initially bare TiN(100), after 2.8 exchanges per nm² of N for 3 Cl, one impact of a neutral 25 eV Ar atom, incident along the normal, aimed at a point 0.1 Å from the highest Ti atom, on a line that passes 0.10 Å from Ti at the top and 0.09 Å from N 1.9 Å below the top, slab at 0 K, depths below the host's highest atom, negative above it by r2SCAN molecular dynamics (remark: one trajectory, not a mean) → depth of the projectile (at 1.2 fs) -4.24 Å, depth of the projectile (at 7.1 fs) -3.59 Å, depth of the projectile (at 13 fs) -2.94 Å, depth of the projectile (at 18.9 fs) -2.30 Å, depth of the projectile (at 26.2 fs) -1.58 Å, depth of the projectile (at 28.8 fs) -1.41 Å
(0001)-oriented beta-Si3N4 with 6.0 OH plus 6.0 NH per nm² of surface, one impact of a neutral 50 eV Ar atom, incident along the normal, aimed at a point 0.1 Å from the highest Si atom, on a line that passes 0.96 Å from O 1.2 Å above the top and 1.84 Å from H 1.1 Å above the top, slab at 0 K, depths below the host's highest atom, negative above it by r2SCAN molecular dynamics (remark: one trajectory, not a mean) → depth of the projectile (at 39.1 fs) -0.94 Å, depth of the projectile (at 73.5 fs) -1.93 Å, depth of the projectile (at 89.3 fs) -2.54 Å, depth of the projectile (at 104.4 fs) -3.15 Å, depth of the projectile (at 134.1 fs) -4.36 Å
(100)-oriented Si slab with a 2×1 reconstruction and every dimer atom singly terminated by Br, one impact of a neutral 25 eV Br atom, incident along the normal, on a line that passes 0.93 Å from Br 2.1 Å above the top and 0.70 Å from Si at the top, slab at 0 K, depths below the host's highest atom, negative above it by r2SCAN molecular dynamics (remark: one trajectory, not a mean) → depth of the projectile (at 45.9 fs) -2.97 Å, depth of the projectile (at 58.8 fs) -2.57 Å, depth of the projectile (at 124.1 fs) -0.81 Å, depth of the projectile (at 268.8 fs) -2.08 Å, depth of the projectile (at 367.8 fs) -3.91 Å, depth of the projectile (at 535.8 fs) -6.18 Å
clean Mo(110), one impact of a neutral 50 eV Ar atom, incident at 55° from the normal, on a line that passes 1.26 Å from Mo at the top and 1.00 Å from Mo at the top, slab at 0 K, depths below the host's highest atom, negative above it by r2SCAN molecular dynamics (remark: one trajectory, not a mean) → depth of the projectile (at 26 fs) -1.81 Å, depth of the projectile (at 30.4 fs) -1.47 Å, depth of the projectile (at 40.1 fs) -1.10 Å, depth of the projectile (at 45.5 fs) -1.16 Å, depth of the projectile (at 51.7 fs) -1.59 Å, depth of the projectile (at 68.1 fs) -3.19 Å
bare Ge(100) p(2x2) slab with tilted dimers, one impact of a neutral 25 eV Ar atom, incident along the normal, aimed at a point 0.1 Å from the highest Ge atom, on a line that passes 0.10 Å from Ge at the top and 1.87 Å from Ge 1.6 Å below the top, slab at 0 K, depths below the host's highest atom, negative above it by r2SCAN molecular dynamics (remark: the slab is thin for this impact; one trajectory, not a mean) → depth of the projectile (at 1.2 fs) -3.87 Å, depth of the projectile (at 7.1 fs) -3.22 Å, depth of the projectile (at 13.1 fs) -2.57 Å, depth of the projectile (at 19.2 fs) -1.93 Å, depth of the projectile (at 26.6 fs) -1.34 Å, depth of the projectile (at 31.3 fs) -1.27 Å
bare α-Al2O3(0001), one impact of a neutral 50 eV Ar atom, incident along the normal, aimed at a point 0.1 Å from the highest Al atom, on a line that passes 0.10 Å from Al at the top and 1.61 Å from O 0.1 Å below the top, slab at 0 K, depths below the host's highest atom, negative above it by r2SCAN molecular dynamics (remark: one trajectory, not a mean) → depth of the projectile (at 52.3 fs) -1.15 Å, depth of the projectile (at 75.3 fs) -1.79 Å, depth of the projectile (at 94.5 fs) -2.44 Å, depth of the projectile (at 112.3 fs) -3.05 Å, depth of the projectile (at 129.6 fs) -3.65 Å
siloxane-terminated bare α-quartz SiO2(0001), one impact of a neutral 25 eV Ar atom, incident along the normal, on a line that passes 1.66 Å from O at the top and 1.59 Å from O 0.2 Å below the top, slab at 0 K, depths below the host's highest atom, negative above it by r2SCAN molecular dynamics (remark: one trajectory, not a mean) → depth of the projectile (at 1.2 fs) -2.87 Å, depth of the projectile (at 7.1 fs) -2.22 Å, depth of the projectile (at 13.1 fs) -1.57 Å, depth of the projectile (at 19.4 fs) -0.93 Å, depth of the projectile (at 22.2 fs) -0.67 Å, depth of the projectile (at 26.8 fs) -0.30 Å
clean W(110), one impact of a neutral 5 eV F atom, incident along the normal, on a line that passes 0.87 Å from W at the top and 0.84 Å from W 2.1 Å below the top, slab at 0 K, depths below the host's highest atom, negative above it by r2SCAN molecular dynamics (remark: one trajectory, not a mean) → depth of the projectile (at 39 fs) -1.50 Å, depth of the projectile (at 46 fs) -1.75 Å, depth of the projectile (at 75.8 fs) -2.31 Å, depth of the projectile (at 106.2 fs) -1.77 Å, depth of the projectile (at 138.7 fs) -1.59 Å, depth of the projectile (at 177.8 fs) -3.85 Å
hydroxylated monoclinic HfO2(001), with 7.6 bridging OH per nm², after adding 7.6 HF per nm², one impact of a neutral 25 eV Ar atom, incident along the normal, aimed at a point 0.1 Å from the highest Hf atom, on a line that passes 0.70 Å from F at the top and 1.99 Å from H at the top, slab at 0 K, depths below the host's highest atom, negative above it by r2SCAN molecular dynamics (remark: one trajectory, not a mean) → depth of the projectile (at 78.7 fs) -0.67 Å, depth of the projectile (at 96.8 fs) -1.26 Å, depth of the projectile (at 113.6 fs) -1.87 Å, depth of the projectile (at 145.9 fs) -3.06 Å, depth of the projectile (at 162.1 fs) -3.65 Å
clean Ru(0001), one impact of a neutral 25 eV Kr atom, incident along the normal, on a line that passes 0.77 Å from Ru at the top and 1.30 Å from Ru 2.0 Å below the top, slab at 0 K, depths below the host's highest atom, negative above it by r2SCAN molecular dynamics (remark: one trajectory, not a mean) → depth of the projectile (at 1.3 fs) -4.20 Å, depth of the projectile (at 9.8 fs) -3.55 Å, depth of the projectile (at 18.4 fs) -2.90 Å, depth of the projectile (at 27 fs) -2.25 Å, depth of the projectile (at 36.1 fs) -1.61 Å, depth of the projectile (at 40.6 fs) -1.37 Å